| compound | case | method | remark | shortest adsorbate–surface Si–Hf distance [angstrom] | shortest adsorbate–surface H–Hf distance [angstrom] | shortest adsorbate–surface Si–O distance [angstrom] | largest Δd(Si-H) on adsorption [angstrom] |
|---|---|---|---|---|---|---|---|
| adsorbed SiH4 on bare amorphous HfO2 | not dissociated, surface concentration 0.84E14 cm-2 | r²SCAN+rVV10 | one small patch, and a learned potential made the glass; at best metastable, as a reacted form is lower in r2SCAN+rVV10 | 2.85 | 1.94 | 1.74 | 0.192 |